Formula	Symmetry	Functional	Result	experiment
ZrN$_{2}$O$_{6}$F$_{2}$	P$\bar{3}$m1	r2SCAN+D3(BJ)	ρ 3.268 g/cm^3; mean nearest-neighbour (NN) spacing 1.415 Å; a-axis lattice constant 5.102 Å; mean bond length between the N site and its 4 nearest neighbours 1.363 Å	-
Pt4Cu3AgPb8	P-3m1	r²SCAN	ρ 12.75 g/cm^3; mean nearest-neighbour (NN) spacing 2.758 Å; a-axis lattice constant 8.738 Å; lattice constant c 5.391 Å; mean bond length between the Pb site and its 6 nearest neighbours 2.861 Å	-
AlIrY	P$\bar{6}$2m	PBEsol	ρ 9.123 g/cm^3; mean nearest-neighbour (NN) spacing 2.721 Å; a-axis lattice constant 6.937 Å; lattice constant c 4.037 Å; mean bond length between the Y site and its 15 nearest neighbours 3.206 Å	-
CoRh$_{4}$Ta$_{5}$	P4/mmm	PBEsol	ρ 15.20 g/cm^3; mean nearest-neighbour (NN) spacing 2.730 Å; a-axis lattice constant 2.830 Å; lattice constant c 18.77 Å; mean first-shell distance ⟨R⟩ for the Ta site 2.795 Å	-
HfFeCu4	F-43m	PBEsol	ρ 10.52 g/cm^3; mean nearest-neighbour (NN) spacing 2.517 Å; a-axis lattice constant 6.757 Å; mean bond length between the Cu site and its 6 nearest neighbours 2.389 Å	-
ZnPdCoCa$_{2}$	Imm2	PBEsol	ρ 5.329 g/cm^3; mean nearest-neighbour (NN) spacing 2.647 Å; a-axis lattice constant 4.136 Å; b lattice parameter 8.648 Å; lattice constant c 5.417 Å; mean bond length between the Co site and its 10 nearest neighbours 2.818 Å	-
Pb$_{2}$P$_{2}$O$_{7}$	C2/m	r²SCAN	ρ 5.904 g/cm^3; mean nearest-neighbour (NN) spacing 1.695 Å; a-axis lattice constant 7.065 Å; b lattice parameter 10.07 Å; lattice constant c 4.724 Å; interaxial angle β in the conventional cell 99.91 °	Pb2P2O7 (P-1): density 6.52 g/cm³
Al$_{6}$MnBa	P4/mmm	PBEsol	ρ 3.637 g/cm^3; mean nearest-neighbour (NN) spacing 2.681 Å; a-axis lattice constant 4.323 Å; lattice constant c 8.653 Å; mean bond length between the Ba site and its 16 nearest neighbours 3.486 Å	-